Computed values

According to PBEsol (partly with r2SCAN force constants) + T-matrix and Boltzmann transport, Ni on In's site in bixbyite In2O3 (Ia-3) (S6-symmetric In site, charge -1, 2 unpaired electrons, no free-carrier scattering, 1e20 defects/cm³) (remark: the same calculation in r2SCAN missed its lab check on dopants that give free carriers; the defect's scattering is probably a little low; leaves out scattering by the defect's spin or reorientation) has a 200 K lattice thermal conductivity of 20.7 W/(m K), a 400 K lattice thermal conductivity of 8.93 W/(m K) and a 600 K lattice thermal conductivity of 5.96 W/(m K).

At the PBEsol (partly with r2SCAN force constants) + T-matrix and Boltzmann transport level, a magnesium interstitial in rutile SnO2 (charge +2, no free-carrier scattering, 1e20 defects/cm³, averaged over directions) (remark: the same calculation in r2SCAN missed its lab check on dopants that give free carriers; the defect's scattering is probably a little low) shows a 200 K lattice thermal conductivity of 38.4 W/(m K), a 400 K lattice thermal conductivity of 20.4 W/(m K) and a 600 K lattice thermal conductivity of 14.0 W/(m K).